Task: estimate the r2SCAN result for C1 Ca1 In1 Sr2 [P4/mmm].
Answer: crystallographic density D_x 3.745 g/cm3, mean nearest-neighbour (NN) spacing 2.859 Å, a-axis lattice constant 5.450 Å, lattice parameter c 5.109 Å and mean bond length between the C site and its 6 nearest neighbours 2.668 Å

Q: What does PBEsol give for I1 Na1 Pb1 Se1 [R3m]?
A: The zero-frequency electronic refractive index (directional average) is 2.614.

Q: What does r2SCAN give for FeNbF6 [Fm-3m] (+0.5% biaxial strain in the (001) plane) (remark: doubtful: the cells may be in different spin or electronic states, so their differences needn't come from the stated change)?
A: The density of states within about 0.2 eV of the Fermi energy is 0.592 states/eV per atom, the largest single-site spin moment (m_max) is 3.577 μB, the total energy per atom referenced to zero strain is -9.212 meV per atom and the average in-plane stress (σ_xx + σ_yy)/2 (tensile > 0) is -0.647 GPa.

Task: estimate the SCAN+rVV10 result for Ge1 Si2 [P-3m1] (biaxially strained by -1.5% in the (0001) plane).
Answer: total energy per atom referenced to zero strain 7.074 meV per atom and average in-plane stress (σ_xx + σ_yy)/2 (tensile > 0) -3.638 GPa

Task: estimate the PBEsol result for Al3 Cu1 La1 [Fmm2].
Answer: volume per atom 19 A^3/atom

Q: What does r2SCAN give for trigonal barium silicide [P-3m1] (under uniaxial strain of -0.8% in the [11-20] direction)?
A: The strain averaged over the two transverse directions is 0.225 %.

Q: What does HSE06 give for Ac1 N4 V1 Zn2 [I-42m] (under uniaxial strain of -2% in the [001] direction)?
A: The theoretical minimum direct band gap is 2.613 eV.

Q: What does MACE-MPA-0 (machine-learned potential) give for N1 Ni2 Si2 Sr1 [I4/mmm] (under uniaxial strain of +2% in the [100] direction)?
A: The total energy per atom referenced to zero strain is 2.010 meV per atom and the uniaxial tensile stress (negative in compression) is 2.187 GPa.

Task: estimate the LDA result for Ir1 Mg1 Sb1 [F-43m].
Answer: formation energy -0.4 eV/atom

Q: What does PBEsol give for Cd1 Cl4 Cu2 [P-42m]?
A: The m_h* (harmonic average over directions) is 1.349 mₑ, the VRH shear modulus G is 7.55 GPa, the Young's modulus E in the Hill approximation is 20.49 GPa, the c11 is 29.61 GPa and the c12 is 21.36 GPa.

Q: What does r²SCAN+D3(BJ) give for HfSn3S6Te2 [P3m1]?
A: The volume per atom is 25 A^3/atom.

Task: estimate the WC result for In3 Pd1 Pt2 Zn3 Zr3 [Imm2].
Answer: density of states within about 0.4 eV of the Fermi energy 0.376 states/eV per atom

Task: estimate the r2SCAN result for Ga3 N1 P2 [I-4m2] (under uniaxial strain of -2% in the [001] direction).
Answer: total energy per atom referenced to zero strain 2.359 meV per atom and uniaxial tensile stress (negative in compression) -2.134 GPa

Task: estimate the PBEsol result for Ag1 Cu1 O2 [Pmna].
Answer: formation energy -0.4 eV/atom

Q: What does LDA give for Ag1 Cl4 In1 [I-4] (at p = 1.5 GPa)?
A: The theoretical minimum direct band gap is 2.012 eV.

Task: estimate the r2SCAN result for ordered Ta0.5Nb0.5TiC [P3m1] (at the lattice parameters of TaNbMo2C2).
Answer: out-of-plane (c-axis) ρλ product 8.264 10⁻¹⁶ Ω m²

Task: estimate the MACE-MPA-0 (machine-learned potential) result for Co1 Cu2 Ni3 [P3m1].
Answer: VRH shear modulus G 82.85 GPa, Young's modulus E in the Hill approximation 215.9 GPa, c11 325.9 GPa, c12 130.9 GPa, c13 100.1 GPa and c33 332.9 GPa

Q: What does PBEsol give for Cu1 Li2 Rb1 S2 [I4/mmm] (remark: without LO-TO splitting)?
A: The top zone-centre optical mode is 437 cm⁻¹.

Task: estimate the LDA result for Ge3Si2C [P3m1] (+0.5% biaxial strain in the (10-10) plane).
Answer: density of states within about 0.2 eV of the Fermi energy 0.099 states/eV per atom, total energy per atom referenced to zero strain 0.505 meV per atom and average in-plane stress (σ_xx + σ_yy)/2 (tensile > 0) 1.036 GPa

Task: estimate the revM06 result for Tl2GeSeTe [P21/m].
Answer: theoretical bandgap 2.2 eV

Q: What does HSE06 give for C1 Fe2 Ni1 Zn1 [P4/mmm] (remark: doubtful)?
A: The volume per atom is 11 A^3/atom.

Q: What does HSE06+D3(BJ) give for 1T-VS2 [P-3m1] (+3.38% shear strain between [11-20] and [0001])?
A: The largest single-site spin moment (m_max) is 1.136 μB, the total energy per atom referenced to zero strain is 1.856 meV per atom and the shear stress σ_s is 1.058 GPa.

Task: estimate the HSE06 result for La1 Mg4 Y1 [F-43m] (biaxially strained by -4.5% in the (110) plane).
Answer: density of states within about 0.2 eV of the Fermi energy 0.748 states/eV per atom, total energy per atom referenced to zero strain 29.59 meV per atom and average in-plane stress (σ_xx + σ_yy)/2 (tensile > 0) -3.939 GPa

Q: What does PET-OMat-S (machine-learned potential) give for D022 hafnium trialuminide (remark: without LO-TO splitting)?
A: The top zone-centre optical mode is 315 cm⁻¹.